First-principles data

VNiO4 (space group C2/m, monoclinic) by r2SCAN+U => site-projected magnetic moment of Ni 1.06 μ_B, site-projected magnetic moment of V 0.05 μ_B
Ni2SrTeO6 (space group R3, rhombohedral) by hybrid DFT (HSE06) => computed minimum direct energy gap 3.35 eV, computed SOC-corrected band gap 3.35 eV
ScIr2PdB (space group P4/mmm) by DFT (r2SCAN) => free-carrier plasma energy without interband screening 2.07 eV, lowest principal unscreened plasma frequency 1.98 eV, lowest plasmon frequency 14.20 eV, solar absorptivity of the opaque material 47 %, luminous transmittance of a 10 nm thick film 21 %, energy width ΔE of the hyperbolic window 0.00 eV
UCs2Br5Cl (space group I4mm, tetragonal) by r2SCAN+U => abs(C_Q) for Cl 4.34 MHz, highest Cl NQR frequency 2.17 MHz